Computed values

r²SCAN+rVV10 run on free-standing ZrO2 slab (parent phase: antipolar orthorhombic Pbca, orientation: (100), cation layers: 6), Miller indices refer to a 10.1 × 5.3 × 5.1 Å cell, 1×2 supercell, clean surfaces (remark: not checked against measurements) finished: cation interlayer distance d_1,2, counted from the surface and averaged over the two sides of the slab = 2.275 angstrom, cation interlayer distance d_2,3, counted from the surface and averaged over the two sides of the slab = 2.715 angstrom, cation interlayer distance d_3,4, counted from the surface and averaged over the two sides of the slab = 2.320 angstrom
r²SCAN+rVV10 run on free-standing Hf0.5Zr0.5O2 slab (parent phase: monoclinic P21/c, orientation: (111), cation layers: 2), Hf and Zr on alternate atomic planes, top and bottom surfaces each with 4 × (2 F in place of one O) per 49 Å² cell (remark: not checked against measurements; it may have no barrier to the lower form; only metastable) finished: separation of cation layers 1 and 2 (layer 1 at the face with the higher vacuum level) = 2.836 angstrom
r²SCAN+rVV10 run on unsupported 5-cation-layer slab model of the brookite TiO2 (001) surface, hkl relative to a 9.2 Å × 5.4 Å × 5.1 Å cell, unpassivated (remark: not checked against measurements) finished: cation interlayer distance d_1,2, counted from the surface and averaged over the two sides of the slab = 2.795 angstrom, cation interlayer distance d_2,3, counted from the surface and averaged over the two sides of the slab = 2.551 angstrom
r²SCAN+rVV10 run on polar o-phase (Pca21) HfO2 (101) film with 8 layers of metal ions and vacuum on both sides, polar axis c, with 1 × (O²⁻ added on the positive face and O²⁻ taken off on the negative face) per 36 Å² cell (remark: not checked against measurements) finished: cation interlayer distance d_1,2, counted from the positive polar face = 1.653 angstrom, cation interlayer distance d_2,3, counted from the positive polar face = 1.821 angstrom, cation interlayer distance d_3,4, counted from the positive polar face = 1.761 angstrom, cation interlayer distance d_4,5, counted from the positive polar face = 1.805 angstrom, cation interlayer distance d_5,6, counted from the positive polar face = 1.788 angstrom, cation interlayer distance d_6,7, counted from the positive polar face = 1.840 angstrom
r²SCAN+rVV10 run on a free-standing (0001) film of 8 cation layers cut from α (corundum, R-3c) Al2O3, indexed on a 4.8 × 4.8 × 13.0 Å cell, with 1 × (O replaced by 2 Cl) on each face per 20 Å² cell (remark: not checked against measurements) finished: cation interlayer distance d_1,2, counted from the surface and averaged over the two sides of the slab = 2.124 angstrom, cation interlayer distance d_2,3, counted from the surface and averaged over the two sides of the slab = 2.217 angstrom, cation interlayer distance d_3,4, counted from the surface and averaged over the two sides of the slab = 2.150 angstrom, cation interlayer distance d_4,5, counted from the surface and averaged over the two sides of the slab = 2.160 angstrom